Calculations on a Ga atom (bonded to 4 O; 3.89 Å from the defect) at an O vacancy with one H 2.4 Å away (charge -1; as H on metal; the missing O was bonded to 3 Ga; the metals nearest to the vacant site are Ga at 1.4 Å, Zn at 2.0 Å, Ga at 2.3 Å, Zn at 3.0 Å and Ga at 3.2 Å) in amorphous In-Ga-Zn oxide (In:Ga:Zn = 1:2:1) with HSE06 on r²SCAN geometries (remark: such values missed their lab check; a learned potential made the glass; metals trap two of the electrons, and in HSE06 such forms are almost never as stable as charge +1; the sign means little, as η is near 1) yield a ⁷¹Ga quadrupole coupling constant (C_Q) of 15.8 MHz.

Calculations on a Ga atom (neighbours O at 1.86, 1.88 and 1.94 Å; H at 1.56 Å; nearest metal Ga at 3.13 Å; 1.56 Å from the defect) at an O vacancy holding one H (charge -1; as H on metal; the missing O was bonded to 3 Ga; nearest metals Ga at 1.5 Å, Ga at 1.7 Å, Ga at 2.1 Å, Zn at 3.6 Å and Ga at 3.6 Å) in amorphous GaZnO_x (Ga/Zn = 2/1) with LAK on r²SCAN geometries (remark: such values missed their lab check; a learned potential made the glass; metals trap two of the electrons) yield a ⁷¹Ga quadrupole coupling constant (C_Q) of 29.2 MHz and a ηQ of 0.87.

Calculations on a Ga atom (bonded to 4 O; 3.87 Å from the defect) at interstitial H (charge -1; as H on metal; nearest metals Ga at 1.6 Å, Ga at 2.0 Å, Ga at 2.9 Å, Ga at 3.0 Å and In at 3.1 Å) in amorphous InGaO_x (In/Ga = 1/2) with LAK on r²SCAN geometries (remark: such values missed their lab check; a learned potential made the glass; usually not the lowest form at this charge) yield a ⁷¹Ga quadrupole coupling constant (C_Q) of -4.4 MHz.

Calculations on a Ga atom (neighbours O at 1.85, 1.85 and 1.89 Å; H at 1.57 Å; nearest metal Ga at 2.97 Å; 1.57 Å from the defect) at interstitial H (charge -1; as H on metal; nearest metals Ga at 1.6 Å, Ga at 1.8 Å, Ga at 2.8 Å, Ga at 2.8 Å and Ga at 3.0 Å) in amorphous Ga2O3 with r2SCAN (remark: such values missed their lab check; a learned potential made the glass; usually not the lowest form at this charge; includes a lasting rearrangement of the glass; the sign means little, as η is near 1) yield a ⁷¹Ga quadrupole coupling constant (C_Q) of 9.6 MHz and a ηQ of 0.98.

Calculations on a Ga atom (bonded to 4 O; to 5 O without the defect; 2.07 Å from the defect) at an O vacancy (charge +2; the missing O was bonded to 1 In and 2 Ga; nearest metals Ga at 2.1 Å, In at 2.1 Å, Ga at 2.6 Å, Ga at 3.0 Å and In at 3.5 Å) in amorphous multicomponent oxide with In, Ga and Zn cations in a mole ratio of 1:4:1 with HSE06 on r²SCAN geometries (remark: such values missed their lab check; a learned potential made the glass) yield a ⁷¹Ga quadrupole coupling constant (C_Q) of -20.2 MHz.

With LAK on r²SCAN geometries, we obtain for a Ga atom (bonded to 5 O at 1.90 to 1.99 Å) in amorphous In-Ga oxide (In:Ga = 1:5) (defect-free, quenched sample 6) (remark: such values missed their lab check; a learned potential made the glass; the sign means little, as η is near 1) a ⁷¹Ga quadrupole coupling constant (C_Q) of -10.4 MHz.

With r2SCAN, we obtain for a Ga atom (bonded to 4 O; 3.94 Å from the defect) at an O vacancy (charge +2; the missing O was bonded to 2 Ga and 1 Zn; nearest metals Ga at 2.0 Å, Zn at 2.1 Å, Zn at 2.7 Å, Ga at 3.2 Å and Ga at 3.2 Å) in amorphous multicomponent oxide with In, Ga and Zn cations in a mole ratio of 2:3:1 (remark: such values missed their lab check; a learned potential made the glass; includes a lasting rearrangement of the glass) a ⁷¹Ga quadrupole coupling constant (C_Q) of 15.6 MHz and a ηQ of 0.57.

With LAK on r²SCAN geometries, we obtain for a Ga atom (bonded to 4 O; 3.85 Å from the defect) at an O vacancy with one H 2.3 Å away (charge +1; as H on metal; the missing O was bonded to 1 In, 1 Ga and 1 Zn; the metals nearest to the vacant site are In at 2.1 Å, Zn at 2.4 Å, Ga at 3.3 Å, In at 3.5 Å and Zn at 3.7 Å) in amorphous InGaZnO4 with a low mass density of 5.24 g cm⁻³ (remark: such values missed their lab check; a learned potential made the glass; includes a lasting rearrangement of the glass) a ⁷¹Ga quadrupole coupling constant (C_Q) of -17.3 MHz.

With r2SCAN, we obtain for a Ga atom (bonded to 4 O; 3.76 Å from the defect) at interstitial H (charge +1; as a hydroxyl; nearest metals Zn at 2.4 Å, Ga at 2.5 Å, Zn at 2.6 Å, Ga at 2.6 Å and Zn at 2.8 Å) in amorphous GaZnO_x (Ga/Zn = 1/5) (remark: such values missed their lab check; a learned potential made the glass) a ⁷¹Ga quadrupole coupling constant (C_Q) of 27.3 MHz and a ηQ of 0.24.

Calculations on a Ga atom (bonded to 4 O; to 5 O without the defect; 2.83 Å from the defect) at an O vacancy with one H 3.9 Å away (charge -1; as H on metal; the missing O was bonded to 3 Ga; the metals nearest to the vacant site are Ga at 1.3 Å, Ga at 1.5 Å, Zn at 1.8 Å, Zn at 3.2 Å and Zn at 3.3 Å) in amorphous Ga-Zn oxide (Ga:Zn = 1:1) with r2SCAN (remark: such values missed their lab check; a learned potential made the glass; metals trap two of the electrons) yield a ⁷¹Ga quadrupole coupling constant (C_Q) of 12.7 MHz and a ηQ of 0.54.

Calculations on a Ga atom (bonded to 4 O; 3.26 Å from the defect) at an O vacancy (charge +2; the missing O was bonded to 4 In; nearest metals In at 2.3 Å, In at 2.4 Å, In at 2.6 Å, In at 2.7 Å and Ga at 3.3 Å) in amorphous multicomponent oxide with In, Ga and Zn cations in a mole ratio of 3:2:1 with r2SCAN (remark: such values missed their lab check; a learned potential made the glass; the structure isn't a minimum in HSE06; the sign means little, as η is near 1) yield a ⁷¹Ga quadrupole coupling constant (C_Q) of 28.4 MHz and a ηQ of 0.91.

With LAK on r²SCAN geometries, we obtain for a Ga atom (bonded to 4 O at 1.81 to 1.90 Å) in amorphous multicomponent oxide with In, Ga and Zn cations in a mole ratio of 1:3:2 (defect-free, quenched sample 6) (remark: such values missed their lab check; a learned potential made the glass) a ⁷¹Ga quadrupole coupling constant (C_Q) of 22.8 MHz.

With LAK on r²SCAN geometries, we obtain for a Ga atom (bonded to 4 O; 3.45 Å from the defect) at an O vacancy holding one H (charge -1; as H on metal; the missing O was bonded to 2 In and 2 Ga; nearest metals Ga at 2.3 Å, In at 2.3 Å, Ga at 2.5 Å, In at 2.7 Å and Ga at 2.8 Å) in amorphous InGaO_x (In/Ga = 1/1) (remark: such values missed their lab check; a learned potential made the glass; it may ionize in a larger cell; metals trap two of the electrons, and in HSE06 such forms are almost never as stable as charge +1) a ⁷¹Ga quadrupole coupling constant (C_Q) of 19.6 MHz.

With LAK on r²SCAN geometries, we obtain for a Ga atom (bonded to 4 O; 3.47 Å from the defect) at interstitial H (charge -1; as a hydroxyl; nearest metals Ga at 2.3 Å, Zn at 2.4 Å, Zn at 2.6 Å, Zn at 2.7 Å and Zn at 3.0 Å) in amorphous Ga-Zn oxide (Ga:Zn = 1:2) (remark: such values missed their lab check; a learned potential made the glass; metals trap two of the electrons, and in HSE06 such forms are almost never as stable as charge +1; includes a lasting rearrangement of the glass) a ⁷¹Ga quadrupole coupling constant (C_Q) of 14.7 MHz.

Calculations on a Ga atom (bonded to 5 O; 2.29 Å from the defect) at interstitial H (charge -1; as a hydroxyl; nearest metals Ga at 2.3 Å, Ga at 2.6 Å, Ga at 2.7 Å, Zn at 3.0 Å and Ga at 3.2 Å) in amorphous Ga-Zn oxide (Ga:Zn = 5:1) with HSE06 on r²SCAN geometries (remark: such values missed their lab check; a learned potential made the glass; metals trap two of the electrons; includes a lasting rearrangement of the glass) yield a ⁷¹Ga quadrupole coupling constant (C_Q) of 10.3 MHz.

Calculations on a Ga atom (bonded to 4 O at 1.81 to 1.90 Å) in amorphous multicomponent oxide with In, Ga and Zn cations in a mole ratio of 1:3:6 (defect-free, quenched sample 5) with r²SCAN with semicore states (remark: such values missed their lab check; a learned potential made the glass) yield a ⁷¹Ga quadrupole coupling constant (C_Q) of -11.5 MHz.